First-principles data

lithium magnesium tantalum oxide (Li2MgTa2O7) (space group Cm) by r²SCAN → K0 121 GPa
NbO (niobium monoxide) (space group P-62m) by PBE → K0 218 GPa
ZnBeB2O5 (space group P-1) by r2SCAN+rVV10 → K0 80 GPa
lithium scandium nickel silicide (LiScNiSi) (space group F-43m) by PBE → K0 110 GPa
LaPt2B2C (lanthanum platinum borocarbide) (space group I4/mmm) by r²SCAN → K0 202 GPa
palladium indium antimonide (Pd4InSb12) (space group Im-3) by r²SCAN → K0 77 GPa
lithium beryllium nitride (LiBeN) (space group P6_3mc) by r2SCAN+rVV10 → K0 119 GPa
MnSnO3 (manganese metastannate) (space group R3c) by r²SCAN → K0 183 GPa [expt.: MnSnO3 (perovskite, Pnma): bulk modulus = 196 GPa (powder, isothermal, high-pressure phase, extrapolated to zero pressure, K' assumed 4, diamond anvil cell XRD)]